- Zr3CdC (Pm-3m, no. 221): hybrid DFT (HSE06) V/N 18.9 Å^3/atom
- GaAl2P2N (Imm2, no. 44): DFT-PBEsol longitudinal wave velocity of the polycrystalline aggregate 7.414 km/s, transverse elastic wave velocity in the polycrystal 4.099 km/s, Debye temperature from elastic constants 532.0 K
- PoAlGaSe4 (I-4, no. 82): r²SCAN+D4 V/N 26.7 Å^3/atom
- In5AlAs2Sb4 (P3m1, no. 156): DFT (r2SCAN) (remark: without LO-TO splitting) maximum zone-center phonon frequency (no LO-TO splitting) 343 cm⁻¹
- Ag2ZnGa (Fmmm, no. 69): rev-vdW-DF2 DOS within ~0.4 eV of E_F 0.293 states/eV per atom
- LiCuGa2Se4 (I-42m, no. 121), using the LiCuAl2Se4 cell parameters: PET-OMat-S (machine-learned potential) lowest optical phonon frequency at Γ (imaginary shown as negative) 65.30 cm⁻¹
- In2Ga2N3Sb (Pm, no. 6): hybrid DFT (HSE06) V/N 17.0 Å^3/atom
- Pb4Bi2O (I4/mmm, no. 139), using the Ca4Bi2O cell parameters: DFT-PBEsol DOS within ~0.2 eV of E_F 0.253 states/eV per atom
- CdAl2GeSbAs3 (Cm, no. 8): DFT (LDA) B_0 65 GPa
- V2WSi2 (P4/mbm): DFT-PBEsol (remark: without LO-TO splitting) maximum zone-center phonon frequency (no LO-TO splitting) 494 cm⁻¹
- NbWSSe3 (P3m1): HSE06+D3(BJ) (remark: without LO-TO splitting) maximum zone-center phonon frequency (no LO-TO splitting) 410 cm⁻¹
- ordered Mg0.375Zn0.625S0.625Se0.375 (P3m1, no. 156): DFT-PBEsol CBM effective mass 0.16 m₀
- ordered Cd0.5Zn0.5Sn0.5Ge0.5O2 (Pm, no. 6): hybrid DFT (HSE06) ΔE_f -1.15 eV/atom
- In2Te5 (diindium pentatelluride) (I4/m, no. 87), biaxial ε_∥ = -4.5%, (001) plane: DFT (LDA) (remark: without LO-TO splitting) maximum zone-center phonon frequency (no LO-TO splitting) 197 cm⁻¹
- ZnHfS2O (Cc): DFT (r2SCAN) hole eff. mass (directional harmonic avg.) 0.583 m₀, maximum zone-centre phonon frequency ω_max of the modelled cell 672.0 cm⁻¹
- Sr2ZnCd3Ga2Si2 (C2): hybrid DFT (HSE06) ΔE_f -0.32 eV/atom